Crystal, Space group, Case, Theory, Calculated band gap [eV]
HfZrS4, P2/m, -1% uniaxial strain along [010], r²SCAN+rVV10, 1.14